Relaxed structures from a DFT study of the etch step (*Si)2SiI2 + I(g) → (*Si)SiI3 + *Si• (I• breaking the Si-Si back bond; once the site has reacted with 1 HI) on Si(111), with one H on each top Si atom

They can include metastable forms and reference structures, such as a clean host or a free molecule. Learned potentials proposed many of the starting structures, and made any amorphous part.

A slab (H17ISi54), relaxed in r2SCAN+rVV10 with the first 27 atoms held:
72
Lattice="11.531 0 0 -5.7655 9.9861 0 0 0 25" pbc="T T F"
H 1.922 1.11 6
H 5.765 1.11 6
H 9.609 1.11 6
H 0 4.438 6
H 3.844 4.438 6
H 7.687 4.438 6
H -1.922 7.767 6
H 1.922 7.767 6
H 5.766 7.767 6
Si 1.922 1.11 7.496
Si 5.765 1.11 7.496
Si 9.609 1.11 7.496
Si 0 4.438 7.496
Si 3.844 4.438 7.496
Si 7.687 4.438 7.496
Si -1.922 7.767 7.496
Si 1.922 7.767 7.496
Si 5.766 7.767 7.496
Si 0 0 8.28
Si 3.844 0 8.28
Si 7.687 0 8.28
Si -1.922 3.329 8.28
Si 1.922 3.329 8.28
Si 5.766 3.329 8.28
Si -3.844 6.657 8.28
Si 0 6.657 8.28
Si 3.844 6.657 8.28
Si 0 0 10.63
Si 7.688 0 10.63
Si -1.922 3.328 10.63
Si 1.921 3.328 10.629
Si 5.767 3.328 10.63
Si -3.841 6.658 10.628
Si -0.002 6.659 10.628
Si 3.844 6.659 10.629
Si -1.922 9.983 10.628
Si 0.001 2.219 11.419
Si 3.844 2.217 11.411
Si 7.689 2.218 11.42
Si -1.921 5.547 11.417
Si 1.921 5.548 11.411
Si 5.768 5.548 11.411
Si -3.844 8.876 11.417
Si 0.001 8.876 11.417
Si 3.844 8.877 11.42
Si 0 2.219 13.772
Si 3.845 2.204 13.765
Si 7.688 2.219 13.772
Si -1.921 5.547 13.769
Si 1.91 5.555 13.764
Si 5.779 5.554 13.764
Si -3.843 8.876 13.768
Si 0 8.876 13.768
Si 3.845 8.876 13.772
Si 1.92 1.108 14.537
Si 5.77 1.107 14.539
Si 9.61 1.109 14.535
Si -0.002 4.436 14.538
Si 3.845 4.438 14.475
Si 7.691 4.435 14.539
Si -1.92 7.766 14.532
Si 1.923 7.77 14.537
Si 5.766 7.769 14.538
H 1.923 1.102 16.031
H 5.766 1.1 16.033
H 9.61 1.11 16.03
H -0.005 4.442 16.032
H 7.695 4.442 16.033
H -1.92 7.767 16.027
H 1.913 7.769 16.031
H 5.775 7.768 16.032
I 3.845 4.437 16.96

A slab (H18I2Si54), relaxed in r2SCAN+rVV10 with the first 27 atoms held:
74
Lattice="11.531 0 0 -5.7655 9.9861 0 0 0 25" pbc="T T F"
H 1.922 1.11 6
H 5.765 1.11 6
H 9.609 1.11 6
H 0 4.438 6
H 3.844 4.438 6
H 7.687 4.438 6
H -1.922 7.767 6
H 1.922 7.767 6
H 5.766 7.767 6
Si 1.922 1.11 7.496
Si 5.765 1.11 7.496
Si 9.609 1.11 7.496
Si 0 4.438 7.496
Si 3.844 4.438 7.496
Si 7.687 4.438 7.496
Si -1.922 7.767 7.496
Si 1.922 7.767 7.496
Si 5.766 7.767 7.496
Si 0 0 8.28
Si 3.844 0 8.28
Si 7.687 0 8.28
Si -1.922 3.329 8.28
Si 1.922 3.329 8.28
Si 5.766 3.329 8.28
Si -3.844 6.657 8.28
Si 0 6.657 8.28
Si 3.844 6.657 8.28
Si 3.862 0.046 10.647
Si 11.513 0.001 10.623
Si 5.754 3.335 10.643
Si 9.602 3.312 10.622
Si 0.048 6.648 10.647
Si 3.843 6.643 10.643
Si -3.813 6.676 10.567
Si 1.914 9.981 10.628
Si 1.914 3.323 10.659
Si -1.912 5.552 11.315
Si 5.819 5.578 11.344
Si -3.833 8.883 11.316
Si -0.013 2.21 11.441
Si 7.672 2.212 11.417
Si -0.003 8.873 11.427
Si 3.83 8.865 11.416
Si 3.831 2.265 11.535
Si 1.956 5.512 11.534
Si -1.988 5.556 13.617
Si -3.87 8.811 13.618
Si 5.85 5.593 13.671
Si -0.046 2.192 13.801
Si 7.648 2.195 13.768
Si -0.026 8.86 13.78
Si 3.804 8.85 13.767
H 4.56 4.847 13.887
Si 3.765 2.158 13.954
Si 1.833 5.507 13.953
Si 1.835 0.952 14.507
Si 9.561 1.078 14.541
Si -0.177 4.44 14.506
Si 7.7 4.423 14.476
Si -1.971 7.737 14.465
Si 5.76 7.778 14.476
Si 5.749 1.08 14.599
Si 1.89 7.763 14.599
Si 3.223 4.076 15.294
H 1.792 0.651 15.96
H 9.555 1.075 16.036
H 7.846 4.487 15.956
H -0.46 4.553 15.959
H -2.039 7.697 15.957
H 5.887 7.873 15.956
H 5.833 1.038 16.09
H 1.896 7.857 16.09
I 4.891 5.035 16.892
I 1.789 3.252 17.231

A slab (H18I2Si54), relaxed in r2SCAN+rVV10 with the first 27 atoms held:
74
Lattice="11.531 0 0 -5.7655 9.9861 0 0 0 27.5" pbc="T T F"
H 1.922 1.11 6
H 5.765 1.11 6
H 9.609 1.11 6
H 0 4.438 6
H 3.844 4.438 6
H 7.687 4.438 6
H -1.922 7.767 6
H 1.922 7.767 6
H 5.766 7.767 6
Si 1.922 1.11 7.496
Si 5.765 1.11 7.496
Si 9.609 1.11 7.496
Si 0 4.438 7.496
Si 3.844 4.438 7.496
Si 7.687 4.438 7.496
Si -1.922 7.767 7.496
Si 1.922 7.767 7.496
Si 5.766 7.767 7.496
Si 0 0 8.28
Si 3.844 0 8.28
Si 7.687 0 8.28
Si -1.922 3.329 8.28
Si 1.922 3.329 8.28
Si 5.766 3.329 8.28
Si -3.844 6.657 8.28
Si 0 6.657 8.28
Si 3.844 6.657 8.28
Si 3.861 0.046 10.647
Si 11.513 0.002 10.623
Si 5.754 3.336 10.643
Si 9.601 3.312 10.623
Si 0.048 6.649 10.647
Si 3.843 6.644 10.643
Si -3.813 6.676 10.567
Si 1.914 9.982 10.628
Si 1.914 3.324 10.659
Si -1.912 5.552 11.315
Si 5.818 5.578 11.344
Si -3.834 8.883 11.316
Si -0.013 2.211 11.441
Si 7.672 2.212 11.417
Si -0.003 8.874 11.427
Si 3.83 8.865 11.416
Si 3.831 2.266 11.535
Si 1.955 5.512 11.535
Si -1.989 5.557 13.617
Si -3.871 8.812 13.618
Si 5.85 5.593 13.671
Si -0.046 2.192 13.801
Si 7.648 2.196 13.768
Si -0.026 8.86 13.78
Si 3.804 8.851 13.767
H 4.561 4.847 13.886
Si 3.765 2.158 13.954
Si 1.833 5.508 13.954
Si 1.834 0.952 14.507
Si 9.56 1.079 14.541
Si -0.177 4.44 14.506
Si 7.7 4.424 14.476
Si -1.971 7.737 14.465
Si 5.759 7.779 14.477
Si 5.749 1.081 14.6
Si 1.889 7.764 14.599
Si 3.222 4.077 15.295
H 1.791 0.651 15.96
H 9.555 1.076 16.036
H 7.847 4.488 15.956
H -0.461 4.554 15.959
H -2.039 7.697 15.958
H 5.887 7.873 15.956
H 5.833 1.038 16.091
H 1.896 7.858 16.09
I 4.892 5.034 16.892
I 1.789 3.253 17.232

A slab (H18I3Si54), relaxed in r2SCAN+rVV10 with the first 27 atoms held:
75
Lattice="11.531 0 0 -5.7655 9.9861 0 0 0 27.5" pbc="T T F"
H 1.922 1.11 6
H 5.765 1.11 6
H 9.609 1.11 6
H 0 4.438 6
H 3.844 4.438 6
H 7.687 4.438 6
H -1.922 7.767 6
H 1.922 7.767 6
H 5.766 7.767 6
Si 1.922 1.11 7.496
Si 5.765 1.11 7.496
Si 9.609 1.11 7.496
Si 0 4.438 7.496
Si 3.844 4.438 7.496
Si 7.687 4.438 7.496
Si -1.922 7.767 7.496
Si 1.922 7.767 7.496
Si 5.766 7.767 7.496
Si 0 0 8.28
Si 3.844 0 8.28
Si 7.687 0 8.28
Si -1.922 3.329 8.28
Si 1.922 3.329 8.28
Si 5.766 3.329 8.28
Si -3.844 6.657 8.28
Si 0 6.657 8.28
Si 3.844 6.657 8.28
Si -0.004 0.009 10.598
Si 7.674 0 10.625
Si 5.748 3.334 10.643
Si 9.596 3.319 10.625
Si 3.844 6.636 10.635
Si -3.806 6.661 10.566
Si 3.882 0.039 10.657
Si 1.916 3.337 10.67
Si 0.053 6.652 10.663
Si -1.905 5.554 11.347
Si -3.837 8.88 11.278
Si -0.019 2.21 11.425
Si 7.664 2.215 11.422
Si 5.817 5.577 11.35
Si 3.832 8.868 11.364
Si 3.823 2.261 11.543
Si 0.016 8.867 11.485
Si 1.958 5.532 11.579
Si -3.901 8.802 13.561
Si -1.983 5.559 13.658
Si 5.836 5.589 13.678
Si 3.763 8.831 13.679
Si -0.061 2.156 13.769
Si 7.626 2.204 13.773
H 4.553 4.833 13.89
Si -0.026 8.87 13.868
Si 3.742 2.155 13.961
Si 1.846 5.518 14.027
Si 5.706 7.792 14.437
Si 1.81 0.922 14.485
Si 9.518 1.038 14.512
Si -0.187 4.398 14.529
Si 7.688 4.431 14.493
Si -2.029 7.756 14.476
Si 5.727 1.104 14.637
Si 1.701 7.693 14.987
Si 3.196 4.043 15.349
H 1.75 0.582 15.927
H -2.268 7.765 15.944
H 5.827 7.922 15.914
H 2.705 8.325 15.897
H 9.539 1.006 16.005
H -0.48 4.363 15.979
H 7.814 4.48 15.974
H 5.813 1.099 16.127
I 4.849 5.075 16.906
I 0.474 7.089 17.211
I 1.831 3.121 17.264

A slab (H18I3Si54, net moment 1 μB), relaxed in r2SCAN+rVV10 with the first 27 atoms held:
75
Lattice="11.531 0 0 -5.7655 9.9861 0 0 0 27.5" pbc="T T F"
H 1.922 1.11 6
H 5.765 1.11 6
H 9.609 1.11 6
H 0 4.438 6
H 3.844 4.438 6
H 7.687 4.438 6
H -1.922 7.767 6
H 1.922 7.767 6
H 5.766 7.767 6
Si 1.922 1.11 7.496
Si 5.765 1.11 7.496
Si 9.609 1.11 7.496
Si 0 4.438 7.496
Si 3.844 4.438 7.496
Si 7.687 4.438 7.496
Si -1.922 7.767 7.496
Si 1.922 7.767 7.496
Si 5.766 7.767 7.496
Si 0 0 8.28
Si 3.844 0 8.28
Si 7.687 0 8.28
Si -1.922 3.329 8.28
Si 1.922 3.329 8.28
Si 5.766 3.329 8.28
Si -3.844 6.657 8.28
Si 0 6.657 8.28
Si 3.844 6.657 8.28
Si -0.002 0.015 10.595
Si 5.746 3.332 10.644
Si 9.594 3.314 10.624
Si 3.84 6.636 10.64
Si -3.812 6.665 10.567
Si 1.903 9.984 10.625
Si 3.876 0.037 10.661
Si 1.914 3.339 10.673
Si 0.045 6.647 10.662
Si -1.913 5.548 11.34
Si 5.815 5.574 11.346
Si -3.838 8.879 11.282
Si 3.839 8.873 11.337
Si -0.017 2.212 11.426
Si 7.664 2.212 11.42
Si 3.824 2.261 11.544
Si 0.014 8.86 11.479
Si 1.952 5.532 11.578
Si -1.997 5.551 13.649
Si -3.913 8.798 13.568
Si 3.829 8.878 13.644
Si 5.824 5.576 13.673
Si -0.067 2.159 13.775
Si 7.623 2.195 13.773
H 4.541 4.822 13.882
Si -0.044 8.861 13.86
Si 3.742 2.143 13.964
Si 1.816 5.483 14.027
Si 5.713 7.771 14.441
Si 1.808 0.921 14.487
Si 9.529 1.052 14.514
Si -0.201 4.385 14.521
Si 7.678 4.422 14.488
Si -2.039 7.747 14.464
Si 5.731 1.092 14.638
Si 1.554 7.586 15.054
Si 3.185 4.028 15.35
H 2.779 8.23 15.615
H 1.751 0.588 15.931
H -2.237 7.747 15.939
H 5.816 7.911 15.919
H 9.546 0.994 16.007
H -0.479 4.402 15.977
H 7.807 4.477 15.97
H 5.818 1.085 16.128
I 4.839 5.061 16.905
I 1.808 3.128 17.27
I 0.519 7.185 17.318

A slab (H18I3Si54, net moment 1 μB), relaxed in r2SCAN+rVV10 with the first 27 atoms held:
75
Lattice="11.531 0 0 -5.7655 9.9861 0 0 0 27.5" pbc="T T F"
H 1.922 1.11 6
H 5.765 1.11 6
H 9.609 1.11 6
H 0 4.438 6
H 3.844 4.438 6
H 7.687 4.438 6
H -1.922 7.767 6
H 1.922 7.767 6
H 5.766 7.767 6
Si 1.922 1.11 7.496
Si 5.765 1.11 7.496
Si 9.609 1.11 7.496
Si 0 4.438 7.496
Si 3.844 4.438 7.496
Si 7.687 4.438 7.496
Si -1.922 7.767 7.496
Si 1.922 7.767 7.496
Si 5.766 7.767 7.496
Si 0 0 8.28
Si 3.844 0 8.28
Si 7.687 0 8.28
Si -1.922 3.329 8.28
Si 1.922 3.329 8.28
Si 5.766 3.329 8.28
Si -3.844 6.657 8.28
Si 0 6.657 8.28
Si 3.844 6.657 8.28
Si 3.862 0.047 10.647
Si 11.514 0 10.623
Si 5.748 3.339 10.642
Si 9.602 3.314 10.624
Si 0.048 6.649 10.647
Si 3.842 6.638 10.642
Si -3.813 6.676 10.567
Si 1.913 9.979 10.629
Si 1.919 3.326 10.658
Si -1.912 5.554 11.317
Si 5.82 5.579 11.347
Si -3.832 8.883 11.317
Si -0.009 2.212 11.432
Si 7.67 2.213 11.407
Si -0.004 8.873 11.43
Si 3.831 8.861 11.409
Si 3.831 2.264 11.542
Si 1.954 5.513 11.54
Si -1.99 5.558 13.619
Si -3.87 8.813 13.618
Si 5.846 5.597 13.675
Si -0.026 2.204 13.795
Si 7.62 2.21 13.762
Si 3.803 8.829 13.763
Si -0.026 8.86 13.784
H 4.558 4.851 13.886
Si 3.762 2.165 13.963
Si 1.836 5.507 13.96
Si 9.558 1.083 14.427
Si 1.837 0.948 14.517
Si -0.179 4.446 14.512
Si 7.697 4.433 14.483
Si -1.973 7.738 14.468
Si 5.765 7.781 14.486
Si 5.741 1.077 14.608
Si 1.885 7.763 14.611
Si 3.217 4.078 15.312
H 1.779 0.643 15.968
H 9.571 1.06 16.022
H -0.47 4.548 15.964
H 7.841 4.482 15.962
H -2.042 7.698 15.96
H 5.889 7.877 15.963
H 5.839 1.041 16.098
H 1.899 7.86 16.1
I 4.881 5.054 16.897
I 1.779 3.242 17.223
I 9.849 0.453 17.936

A slab (H18I3Si54, net moment 1 μB), relaxed in r2SCAN+rVV10 with the first 27 atoms held:
75
Lattice="11.531 0 0 -5.7655 9.9861 0 0 0 27.5" pbc="T T F"
H 1.922 1.11 6
H 5.765 1.11 6
H 9.609 1.11 6
H 0 4.438 6
H 3.844 4.438 6
H 7.687 4.438 6
H -1.922 7.767 6
H 1.922 7.767 6
H 5.766 7.767 6
Si 1.922 1.11 7.496
Si 5.765 1.11 7.496
Si 9.609 1.11 7.496
Si 0 4.438 7.496
Si 3.844 4.438 7.496
Si 7.687 4.438 7.496
Si -1.922 7.767 7.496
Si 1.922 7.767 7.496
Si 5.766 7.767 7.496
Si 0 0 8.28
Si 3.844 0 8.28
Si 7.687 0 8.28
Si -1.922 3.329 8.28
Si 1.922 3.329 8.28
Si 5.766 3.329 8.28
Si -3.844 6.657 8.28
Si 0 6.657 8.28
Si 3.844 6.657 8.28
Si 3.856 0.038 10.645
Si 11.518 0.002 10.624
Si 5.757 3.333 10.642
Si 9.605 3.316 10.624
Si 0.038 6.649 10.644
Si 3.842 6.647 10.642
Si -3.816 6.674 10.579
Si 1.913 9.981 10.619
Si 1.916 3.325 10.656
Si -1.915 5.551 11.342
Si -3.836 8.881 11.343
Si -0.009 2.213 11.44
Si 7.676 2.209 11.404
Si 5.811 5.573 11.36
Si -0.002 8.875 11.418
Si 3.829 8.871 11.404
Si 3.834 2.258 11.519
Si 1.95 5.518 11.518
Si 7.652 2.19 13.747
Si -1.977 5.559 13.655
Si 5.895 5.62 13.692
Si -3.862 8.822 13.655
Si 3.801 8.857 13.747
Si -0.04 2.195 13.798
Si -0.024 8.862 13.767
Si 3.779 2.157 13.927
Si 1.838 5.52 13.926
H 4.599 4.874 13.969
Si 1.844 0.976 14.523
Si 9.563 1.08 14.531
Si -0.154 4.435 14.522
Si 7.713 4.399 14.495
Si -1.955 7.747 14.49
Si 5.746 7.804 14.495
Si 5.758 1.079 14.584
Si 1.892 7.771 14.584
Si 3.334 4.142 15.178
H 1.801 0.715 15.985
H 9.55 1.073 16.025
H 7.833 4.406 15.975
H -0.401 4.528 15.984
H -1.974 7.735 15.98
H 5.812 7.906 15.975
H 5.835 1.046 16.076
H 1.903 7.854 16.076
I 4.939 5.064 17.041
I 1.975 3.356 17.219
I 7.412 6.498 18.14

A slab (H18I3Si54, net moment 1 μB), relaxed in r2SCAN+rVV10 with the first 27 atoms held:
75
Lattice="11.531 0 0 -5.7655 9.9861 0 0 0 27.5" pbc="T T F"
H 1.922 1.11 6
H 5.765 1.11 6
H 9.609 1.11 6
H 0 4.438 6
H 3.844 4.438 6
H 7.687 4.438 6
H -1.922 7.767 6
H 1.922 7.767 6
H 5.766 7.767 6
Si 1.922 1.11 7.496
Si 5.765 1.11 7.496
Si 9.609 1.11 7.496
Si 0 4.438 7.496
Si 3.844 4.438 7.496
Si 7.687 4.438 7.496
Si -1.922 7.767 7.496
Si 1.922 7.767 7.496
Si 5.766 7.767 7.496
Si 0 0 8.28
Si 3.844 0 8.28
Si 7.687 0 8.28
Si -1.922 3.329 8.28
Si 1.922 3.329 8.28
Si 5.766 3.329 8.28
Si -3.844 6.657 8.28
Si 0 6.657 8.28
Si 3.844 6.657 8.28
Si 9.609 3.322 10.6
Si 3.847 6.642 10.636
Si -3.85 6.673 10.598
Si 0.02 6.67 10.601
Si 1.927 9.976 10.624
Si 5.761 9.974 10.624
Si 3.849 0.059 10.689
Si 1.935 3.324 10.656
Si 5.749 3.331 10.658
Si -1.915 5.562 11.281
Si -0.006 2.211 11.381
Si 7.691 2.215 11.377
Si 1.921 5.539 11.434
Si 5.786 5.553 11.423
Si -3.835 8.879 11.4
Si 0.001 8.875 11.409
Si 3.844 8.858 11.419
Si 3.841 2.29 11.635
Si -1.922 5.55 13.571
Si -0.035 2.178 13.712
Si 7.703 2.19 13.705
Si -3.864 8.781 13.737
Si 0.03 8.788 13.75
Si 1.846 5.495 13.774
Si 5.825 5.508 13.777
Si 3.843 8.822 13.771
Si 3.819 2.067 14.165
H 4.602 4.753 14.202
Si -0.1 4.402 14.436
Si 7.787 4.41 14.437
Si 9.595 1.064 14.503
Si -1.916 7.702 14.485
Si 5.754 7.707 14.549
Si 1.781 0.967 14.556
Si 5.884 0.991 14.554
Si 1.947 7.685 14.555
H -0.389 4.477 15.889
H 8.086 4.467 15.89
H 1.49 0.881 16.013
H 6.183 0.922 16.01
H 9.596 1.112 15.997
H -1.927 7.592 15.974
H 1.92 7.728 16.047
H 5.788 7.756 16.042
Si 3.813 2.901 16.507
I 5.704 4.168 17.449
I 1.905 4.091 17.507
I 3.855 0.751 17.792

A slab (H18I3Si54, net moment 1 μB), relaxed in r2SCAN+rVV10 with the first 27 atoms held:
75
Lattice="11.531 0 0 -5.7655 9.9861 0 0 0 27.5" pbc="T T F"
H 1.922 1.11 6
H 5.765 1.11 6
H 9.609 1.11 6
H 0 4.438 6
H 3.844 4.438 6
H 7.687 4.438 6
H -1.922 7.767 6
H 1.922 7.767 6
H 5.766 7.767 6
Si 1.922 1.11 7.496
Si 5.765 1.11 7.496
Si 9.609 1.11 7.496
Si 0 4.438 7.496
Si 3.844 4.438 7.496
Si 7.687 4.438 7.496
Si -1.922 7.767 7.496
Si 1.922 7.767 7.496
Si 5.766 7.767 7.496
Si 0 0 8.28
Si 3.844 0 8.28
Si 7.687 0 8.28
Si -1.922 3.329 8.28
Si 1.922 3.329 8.28
Si 5.766 3.329 8.28
Si -3.844 6.657 8.28
Si 0 6.657 8.28
Si 3.844 6.657 8.28
Si 7.692 0 10.622
Si 11.525 -0.001 10.623
Si 9.608 3.308 10.629
Si 0.001 6.644 10.604
Si -3.812 6.652 10.593
Si 3.852 6.656 10.628
Si 3.844 0.079 10.658
Si 1.931 3.327 10.662
Si 5.753 3.332 10.662
Si -3.826 8.872 11.323
Si -0.017 8.87 11.321
Si 0.003 2.211 11.434
Si 7.679 2.213 11.431
Si -1.909 5.528 11.39
Si 1.927 5.55 11.418
Si 5.802 5.568 11.379
Si 3.843 8.871 11.419
Si 3.838 2.3 11.638
Si -3.843 8.776 13.627
Si -0.03 8.807 13.623
Si -1.923 5.495 13.728
Si 5.813 5.549 13.712
Si 1.843 5.564 13.748
Si -0.003 2.172 13.791
Si 7.665 2.18 13.786
Si 3.834 8.854 13.772
H 4.561 4.803 14.049
Si 3.806 2.139 14.178
Si 1.841 0.915 14.538
Si 5.802 0.951 14.535
Si 9.593 1.08 14.545
Si -0.009 4.399 14.539
Si 7.691 4.408 14.522
Si -1.926 7.718 14.458
Si 5.777 7.749 14.492
Si 1.877 7.771 14.486
H 1.665 0.593 15.975
H 5.982 0.631 15.974
H 9.596 1.079 16.041
H -0.058 4.479 16.026
H 7.734 4.484 16.01
H -1.926 7.785 15.952
H 5.929 7.843 15.971
H 1.73 7.892 15.964
Si 3.786 3.33 16.455
I 3.743 5.776 16.858
I 1.868 2.642 17.89
I 5.745 2.713 17.87

A slab (H18I3Si54, net moment 1 μB), relaxed in r2SCAN+rVV10 with the first 27 atoms held:
75
Lattice="11.531 0 0 -5.7655 9.9861 0 0 0 27.5" pbc="T T F"
H 1.922 1.11 6
H 5.765 1.11 6
H 9.609 1.11 6
H 0 4.438 6
H 3.844 4.438 6
H 7.687 4.438 6
H -1.922 7.767 6
H 1.922 7.767 6
H 5.766 7.767 6
Si 1.922 1.11 7.496
Si 5.765 1.11 7.496
Si 9.609 1.11 7.496
Si 0 4.438 7.496
Si 3.844 4.438 7.496
Si 7.687 4.438 7.496
Si -1.922 7.767 7.496
Si 1.922 7.767 7.496
Si 5.766 7.767 7.496
Si 0 0 8.28
Si 3.844 0 8.28
Si 7.687 0 8.28
Si -1.922 3.329 8.28
Si 1.922 3.329 8.28
Si 5.766 3.329 8.28
Si -3.844 6.657 8.28
Si 0 6.657 8.28
Si 3.844 6.657 8.28
Si 3.833 0.008 10.604
Si 7.689 0.004 10.622
Si 11.513 0.009 10.629
Si 5.769 3.337 10.628
Si 9.606 3.324 10.623
Si -3.833 6.686 10.593
Si 1.924 3.337 10.662
Si 0.069 6.618 10.658
Si 3.839 6.645 10.662
Si -1.917 5.565 11.323
Si -0.014 8.865 11.323
Si -0.005 2.225 11.434
Si 3.848 2.222 11.419
Si 7.683 2.22 11.42
Si 5.801 5.568 11.379
Si -3.854 8.896 11.389
Si 3.835 8.872 11.428
Si 1.99 5.502 11.638
Si -2.004 5.596 13.626
Si -0.076 8.886 13.625
Si 3.815 2.139 13.749
Si 5.795 5.583 13.713
Si -3.891 8.896 13.726
Si -0.042 2.238 13.791
Si 7.664 2.22 13.772
Si 3.798 8.873 13.782
H 4.526 4.866 14.049
Si 1.838 5.552 14.181
Si 1.881 1.114 14.538
Si 5.747 1.069 14.489
Si 9.578 1.106 14.544
Si -0.206 4.464 14.539
Si 7.684 4.454 14.49
Si -1.966 7.785 14.458
Si 5.739 7.779 14.522
Si 1.804 7.876 14.534
H 5.777 0.881 15.966
H 1.929 1.028 16.024
H 9.577 1.106 16.04
H -0.576 4.472 15.976
H 7.845 4.538 15.97
H -1.913 7.751 15.951
H 5.823 7.78 16.01
H 1.624 8.196 15.972
Si 2.857 4.938 16.458
I 4.965 3.698 16.863
I 1.309 3.603 17.882
I 3.276 6.94 17.882

A slab (H18I3Si54, net moment 1 μB), relaxed in r2SCAN+rVV10 with the first 27 atoms held:
75
Lattice="11.531 0 0 -5.7655 9.9861 0 0 0 27.5" pbc="T T F"
H 1.922 1.11 6
H 5.766 1.11 6
H 9.609 1.11 6
H 0 4.438 6
H 3.844 4.438 6
H 7.687 4.438 6
H -1.922 7.767 6
H 1.922 7.767 6
H 5.766 7.767 6
Si 1.922 1.11 7.496
Si 5.766 1.11 7.496
Si 9.609 1.11 7.496
Si 0 4.438 7.496
Si 3.844 4.438 7.496
Si 7.687 4.438 7.496
Si -1.922 7.767 7.496
Si 1.922 7.767 7.496
Si 5.766 7.767 7.496
Si 0 0 8.28
Si 3.844 0 8.28
Si 7.687 0 8.28
Si -1.922 3.329 8.28
Si 1.922 3.329 8.28
Si 5.766 3.329 8.28
Si -3.844 6.658 8.28
Si 0 6.658 8.28
Si 3.844 6.658 8.28
Si 9.607 3.322 10.6
Si 3.848 6.642 10.636
Si -3.849 6.673 10.6
Si 0.022 6.67 10.599
Si 1.928 9.977 10.625
Si 5.762 9.973 10.623
Si 3.848 0.059 10.688
Si 1.936 3.324 10.655
Si 5.75 3.33 10.659
Si -1.912 5.562 11.28
Si -0.007 2.211 11.373
Si 7.689 2.215 11.385
Si 1.921 5.539 11.433
Si 5.786 5.552 11.425
Si -3.835 8.878 11.402
Si 0.002 8.875 11.405
Si 3.845 8.858 11.418
Si 3.841 2.289 11.634
Si -1.917 5.55 13.57
Si -0.037 2.178 13.701
Si 7.701 2.19 13.717
Si -3.862 8.783 13.741
Si 0.031 8.786 13.744
Si 1.848 5.493 13.773
Si 5.829 5.511 13.78
Si 3.843 8.822 13.771
Si 3.82 2.065 14.165
H 4.61 4.755 14.218
Si -0.096 4.397 14.435
Si 7.792 4.416 14.437
Si 9.597 1.063 14.504
Si -1.913 7.702 14.484
Si 1.777 0.974 14.552
Si 5.88 0.983 14.559
Si 1.947 7.683 14.552
Si 5.756 7.709 14.551
H -0.378 4.451 15.891
H 8.101 4.493 15.886
H 1.472 0.899 16.006
H 6.166 0.898 16.017
H 9.609 1.111 15.998
H -1.917 7.593 15.974
H 1.916 7.734 16.044
H 5.786 7.755 16.044
Si 3.834 2.906 16.503
I 5.781 4.071 17.458
I 1.987 4.208 17.48
I 3.79 0.761 17.796

A slab (H18I3Si54, net moment 1 μB), relaxed in r2SCAN+rVV10 with the first 27 atoms held:
75
Lattice="11.531 0 0 -5.7655 9.9861 0 0 0 27.5" pbc="T T F"
H 1.922 1.11 6
H 5.765 1.11 6
H 9.609 1.11 6
H 0 4.438 6
H 3.844 4.438 6
H 7.687 4.438 6
H -1.922 7.767 6
H 1.922 7.767 6
H 5.766 7.767 6
Si 1.922 1.11 7.496
Si 5.765 1.11 7.496
Si 9.609 1.11 7.496
Si 0 4.438 7.496
Si 3.844 4.438 7.496
Si 7.687 4.438 7.496
Si -1.922 7.767 7.496
Si 1.922 7.767 7.496
Si 5.766 7.767 7.496
Si 0 0 8.28
Si 3.844 0 8.28
Si 7.687 0 8.28
Si -1.922 3.329 8.28
Si 1.922 3.329 8.28
Si 5.766 3.329 8.28
Si -3.844 6.657 8.28
Si 0 6.657 8.28
Si 3.844 6.657 8.28
Si 9.609 3.322 10.6
Si 3.847 6.642 10.636
Si -3.85 6.673 10.598
Si 0.021 6.67 10.601
Si 1.928 9.976 10.624
Si 5.762 9.974 10.624
Si 3.849 0.059 10.689
Si 1.935 3.323 10.656
Si 5.749 3.331 10.658
Si -1.915 5.562 11.281
Si -0.006 2.211 11.382
Si 7.691 2.215 11.376
Si 1.921 5.539 11.435
Si 5.786 5.553 11.423
Si -3.835 8.878 11.4
Si 0.001 8.874 11.409
Si 3.844 8.858 11.419
Si 3.841 2.29 11.635
Si -1.923 5.549 13.571
Si -0.035 2.178 13.713
Si 7.702 2.19 13.705
Si -3.864 8.78 13.737
Si 0.03 8.788 13.749
Si 1.847 5.495 13.775
Si 5.825 5.508 13.778
Si 3.843 8.822 13.771
Si 3.819 2.066 14.167
H 4.602 4.751 14.202
Si -0.1 4.403 14.436
Si 7.786 4.41 14.438
Si 9.595 1.063 14.504
Si -1.916 7.702 14.484
Si 5.754 7.706 14.549
Si 1.781 0.966 14.557
Si 5.884 0.99 14.555
Si 1.947 7.684 14.555
H -0.391 4.478 15.889
H 8.085 4.466 15.89
H 1.491 0.878 16.014
H 6.185 0.92 16.01
H 9.595 1.111 15.998
H -1.926 7.592 15.974
H 1.919 7.729 16.047
H 5.788 7.757 16.042
Si 3.812 2.903 16.507
I 5.7 4.176 17.446
I 1.9 4.085 17.509
I 3.861 0.752 17.793
